LDA gives NiCu3Al2 (P3m1) a DOS within ~0.4 eV of EF of 0.521 states/eV per atom.
LDA gives a Mn substitutional on Co (next to 6 Ge and 3 Hf) in HfCoGe (P-62c) (1 in 12) a DOS within ~0.4 eV of EF of 0.477 states/eV per atom, an electron spin polarization in an energy window around EF of -5.00 % and a largest local spin magnetic moment μ_spin of 0.971 Bohr magnetons.
GGA-PBEsol predicts that a Pt substitutional on Cu in ScCuGa2 (Cmcm) (1 in 8) has a DOS within ~0.4 eV of EF of 0.387 states/eV per atom.
AM05 gives the neutral Mg self-interstitial in Mg14InSn (P4/mmm) (32-atom cell) a DOS within ~0.4 eV of EF of 0.407 states/eV per atom.
r²SCAN gives Hf5Ga2C3 (C2/m) a DOS within ~0.4 eV of EF of 0.250 states/eV per atom.
optB88-vdW gives ZrTi3Ta2Ge4 (Amm2) a DOS within ~0.4 eV of EF of 0.546 states/eV per atom and a mixing enthalpy with respect to P4/mbm Ti2TaGe2 and P4/mbm Zr2TaGe2 of 15.90 meV/atom.
r2SCAN-L predicts that a Ge substitutional on Al (next to 6 Al and 8 Ru) in Ru3AuAl4 (Pmmm) (1 in 16) has a DOS within ~0.4 eV of EF of 0.211 states/eV per atom.
HSE06 predicts that the neutral C self-interstitial in YRhNiB2C (I-4m2) (30-atom cell) has a DOS within ~0.4 eV of EF of 0.212 states/eV per atom.